DFT results

When monoclinic silver metaborate(110) surface [#9] is calculated with r2SCAN, the surface energy σ is 0.39 J m⁻².
When trigonal C3Nb4Pb2 [#164] is calculated with r2SCAN+rVV10, the volume per atom is 16.1 A^3/atom.
We ran DD-r2SCANH with spin-orbit coupling on Ca2HfTiO6 [P21/c] and found that its DD-r2SCANH minimum direct gap minus fundamental gap is 0.00 eV.
When Y3O3(OH)Se [R-3m] is calculated with optB86b-vdW, the volume per atom is 14.7 A^3/atom.
We ran r2SCAN on the (021) surface of LiCu3ZnSi2S7 [Cc] (remark: may be polar) and found that its surface energy σ is 0.53 J m⁻².
We ran r2SCAN+rVV10 on tetragonal HgMnTe2 [#115] and found that its mass density is 6.51 g/cc, its formation energy with respect to competing phases is 17 meV per atom and its atomization energy per atom is 2.65 eV per atom.
When In2AlP3 [Imm2] (start: r²SCAN, carriers: holes) is calculated with G₀W₀@r2SCAN, the m_h* (G0W0, lightest direction) is 0.23 m_0, the G0W0 hole effective mass along the heaviest direction is 1.66 m_0, the assured DOS mass m_d* for holes from G₀W₀ is 0.62 m_0, the hole Fermi-surface complexity factor from one-shot GW is 1.6 and the assured hole complexity factor (G0W0) is 1.6.
When hexagonal GaNaO4Si [#173] is calculated with r2SCAN, the modulus of rigidity (G) is 35 GPa and the Young's modulus is 87 GPa.